First-principles data

r²SCAN+rVV10 predicts that RhAl2Se5 in Pmn21 has a formation energy per atom of -0.78 eV atom⁻¹.
r²SCAN+rVV10 predicts that BeGeW2Te6 in Cmmm has a formation energy per atom of 0.08 eV atom⁻¹.
HSE predicts that TiIn8CaNa10S20 in P2 has a formation energy per atom of -1.12 eV atom⁻¹.
r²SCAN+U gives CrFeCuAgO4 in P2/c a formation energy per atom of -1.46 eV atom⁻¹.
r²SCAN gives Fe4LuP2 in P42/mnm (no spin) a formation energy per atom of -0.42 eV atom⁻¹.
r²SCAN gives Mn3Ni8Al5 in Pm-3m a formation energy per atom of -0.53 eV atom⁻¹.
r²SCAN gives BeCd2O3 in Pca21 a formation energy per atom of -1.78 eV atom⁻¹.
r²SCAN+U+rVV10 predicts that TiPtSF6 in P-1 has a formation energy per atom of -2.52 eV atom⁻¹.
r²SCAN predicts that KCN in P4/mmm has a formation energy per atom of -0.29 eV atom⁻¹. As measured, KCN (Fm-3m) has a formation enthalpy of -113 kJ/mol (298 K).
r²SCAN predicts that MgPtSn2 in I4/mmm has a formation energy per atom of -0.29 eV atom⁻¹.
r²SCAN gives GaMg3N3 in P2/m a formation energy per atom of -0.83 eV atom⁻¹.
r²SCAN+rVV10 gives SnPd2S12 in P-1 a formation energy per atom of -0.18 eV atom⁻¹.
r²SCAN predicts that V3BaNS4 in P21/m (no spin) has a formation energy per atom of -1.33 eV atom⁻¹.
r²SCAN+rVV10 predicts that Bi4Sn2AuNi in C2/m has a formation energy per atom of -0.08 eV atom⁻¹.
r²SCAN predicts that CuBa4O4 in Cmcm has a formation energy per atom of -2.40 eV atom⁻¹.
r²SCAN+U predicts that Hf2InFeO6 in P21/c has a formation energy per atom of -2.89 eV atom⁻¹.
r²SCAN gives Ti4Pd3CaO12 in Im-3 a formation energy per atom of -2.46 eV atom⁻¹.
GGA-PBEsol gives AlV2Ti in I4/mmm a formation energy per atom of -0.14 eV atom⁻¹.
HSE predicts that Cu5O4F in P1 has a formation energy per atom of -0.81 eV atom⁻¹.
r²SCAN gives Ga2MoB in Cmcm a formation energy per atom of 0.16 eV atom⁻¹.
r²SCAN+rVV10 gives MnThSiTe in Pmmn a formation energy per atom of -0.66 eV atom⁻¹.
r²SCAN+rVV10 predicts that Pd2TaSe4 in C2/m has a formation energy per atom of -0.60 eV atom⁻¹.
r²SCAN predicts that L12 PtCo3 has a formation energy per atom of -0.08 eV atom⁻¹.
r²SCAN+rVV10 predicts that NbHfBa2Te6 in P-1 has a formation energy per atom of -1.27 eV atom⁻¹.